Calculated properties

NiLi3 [P4/mmm] by HSE06 (remark: doubtful: it relaxed to a cell whose proportions differ from the given one's by over 8%) → elastic tensor component C13 25.26 GPa, elastic tensor component C33 29.06 GPa, elastic tensor component C44 13.60 GPa, Poisson's ratio (Hill) 0.348, speed of sound (longitudinal, polycrystalline) 4.163 km/s, transverse acoustic velocity vT in polycrystalline form 2.009 km/s
TiAgAl2 [P-6m2] by LDA → elastic tensor component C13 79.54 GPa, elastic tensor component C33 246.6 GPa, elastic tensor component C44 73.45 GPa, Poisson's ratio (Hill) 0.273, speed of sound (longitudinal, polycrystalline) 6.165 km/s, transverse acoustic velocity vT in polycrystalline form 3.446 km/s